We ran N12 on neutral gold on the nickel site (site 1 of 2) in Ni$_{2}$AuCu [I$\bar{4}$m2] (32-site supercell, all Δμ = 0 relative to the elemental phases) (remark: doubtful: it includes the strain energy of another functional's geometry) and found that its formation energy E$_{f}$ is 0.15 eV.

We ran HISS on LaYO3 [C2/m] (remark: doubtful) and found that its hole conductivity effective mass (directional harmonic mean) is 1.809 m0.

We ran HSE on gold at the copper position in CuAsO$_{4}$ [I$\bar{4}$] (1/4 substitution) (remark: doubtful) and found that its computed max. energy gap near E$_{F}$ is 2.188 eV.

When Ba$_{6}$MgPbO$_{2}$ [Fm$\bar{3}$m] is calculated with r²SCAN, the bulk modulus K is 33 GPa.

When a neutral rhodium vacancy (site 2 of 3) in Sr$_{2}$Rh$_{4}$InAs$_{3}$ [P$\bar{4}$m2] (30-atom supercell) is calculated with OFR2, the DOS near E$_{F}$ (about ±0.4 eV) is 0.606 states/eV per atom.

When AlGa3S4F4 [P3m1] is calculated with rVV10, the bulk modulus K is 38 GPa.

When CaAu$_{3}$Sn$_{3}$ [P2$_{1}$/m] is calculated with r²SCAN+SOC, the DOS near E$_{F}$ (about ±0.4 eV) is 0.383 states/eV per atom.

When layered hexagonal MgMoN$_{2}$ is calculated with DD-r²SCANH, the computed max. energy gap near E$_{F}$ is 1.200 eV and the computed E$_{gap}$ (HOMO-LUMO) is 1.200 eV.